DFT results

PBEsol run on Cd4 Mg2 Se3 Te3 (P3m1, #156), uniaxial strain ∥ [11-20]: -2.4%, transverse dimensions constant finished: electron band mass = 0.09 m₀
PBE+D3(BJ) run on Nb1 P1 S4 (Cm, #8) finished: volume = 17.7 Å³/atom
PET-OMAD-S (machine-learned potential) run on Bi1 Ni1 O3 (R3c, #161), biaxially strained by +1% in the (0001) plane finished: volume = 11.2 Å³/atom
rev-vdW-DF2 run on S8 Se2 Sn4 Zr1 (P3m1, #156), biaxially strained by +1.5% in the (0001) plane finished: computed minimum direct energy gap = 1.067 eV
r2SCAN run on Co1 O6 Y3 (Cmc21, #36) finished: magnetic moment per atom = 0.40 μB per atom
LDA run on rocksalt YN finished: heat of formation = -2.17 eV/atom; vs experiment: formation enthalpy -299.2 kJ/mol (cubic, 298 K)
PBE+D3(BJ) run on Hf1 S8 Sn3 (P2/m, #10) finished: volume = 22.4 Å³/atom
PBEsol run on H2 K1 Li1 Se2 (P-4m2, #115) finished: lowest Γ-point phonon frequency excluding acoustic modes (imaginary reported as negative) = -253.9 cm^-1
PET-OMat-S (machine-learned potential) run on Al2AsBi (P3m1) finished: bulk modulus B = 48 GPa
PBEsol run on InGaSb2 (P63mc), at 2 GPa finished: volume = 27.6 Å³/atom
MS2 run on SrCaZr2O6 (I-42m) finished: electron band mass = 0.90 m₀
rigid-ion Morse (force field) run on ordered Si0.5Ge0.5O2 (Cmmm, #65), uniaxial strain ∥ [001]: +3%, transverse dimensions constant finished: E_strain = 13.14 meV per atom, uniaxial normal stress (compression negative) = 15.13 GPa